DFT results

When the F_O-N_O complex in sinoite (N₂OSi₂) (charge +1, spin 1/2, about Cs symmetry, nucleus: F with 2 Si at 1.78 to 1.79 Å, part of the defect, 3.04 Å from the atom with the most spin) is calculated with HSE06 hybrid DFT (remark: in a test radical the isotropic part was over 25% off the all-electron value), the ¹⁹F principal hyperfine coupling constant (smallest in magnitude) is -4.81 MHz, the intermediate-magnitude principal value of the ¹⁹F hyperfine tensor is -9.01 MHz, the ¹⁹F hyperfine A-tensor eigenvalue with the largest absolute value is -10.1 MHz and the core spin-polarization component of the ¹⁹F isotropic HFCC is 0.65 MHz.
We ran HSE06 hybrid DFT on the Al_Hf-F_O complex in orthorhombic HfO₂ in No. 29 (charge +1, spin 1/2, on the O site with 3 Hf at a mean 2.10 Å, about C1 symmetry, nucleus: F with 2 Hf at 2.10 to 2.24 Å and 1 Al at 2.32 Å, part of the defect, 2.92 Å from the atom with the most spin) (remark: a lower, rearranged state exists; the electron may be partly the host's own; in a test radical the isotropic part was over 25% off the all-electron value) and found that its ¹⁹F principal hyperfine coupling constant (smallest in magnitude) is -5.06 MHz, its intermediate-magnitude principal value of the ¹⁹F hyperfine tensor is -9.78 MHz, its ¹⁹F hyperfine A-tensor eigenvalue with the largest absolute value is -10.7 MHz and its core spin-polarization component of the ¹⁹F isotropic HFCC is 0.49 MHz.
When the B_Mg-F_O complex in cubic MgO in No. 225 (charge -1, spin 1/2, about Cs symmetry, nucleus: F with 4 Mg at 1.88 to 2.18 Å, part of the defect, 2.55 Å from the atom with the most spin) is calculated with HSE06 hybrid DFT (remark: in a test radical the isotropic part was over 25% off the all-electron value), the ¹⁹F principal hyperfine coupling constant (smallest in magnitude) is 37.7 MHz, the intermediate-magnitude principal value of the ¹⁹F hyperfine tensor is 43.0 MHz, the ¹⁹F hyperfine A-tensor eigenvalue with the largest absolute value is 89.7 MHz and the core spin-polarization component of the ¹⁹F isotropic HFCC is -7.38 MHz.